Simulation summary

With r2SCAN, we obtain for a Zn atom (bonded to 4 O; 2.45 Å from the defect) at interstitial H (charge -1; as a hydroxyl; nearest metals Ga at 2.4 Å, Zn at 2.5 Å, Zn at 2.5 Å, In at 2.6 Å and In at 3.1 Å) in amorphous InGaZnO$_4$ with a low mass density of 5.24 g cm⁻³ (remark: such values missed their lab check; a learned potential made the glass; metals trap two of the electrons, and in HSE06 such forms are almost never as stable as charge +1; includes a lasting rearrangement of the glass) a ⁶⁷Zn quadrupolar coupling constant C_Q of 27.7 MHz and an asymmetry parameter of the nuclear quadrupole interaction of 0.28.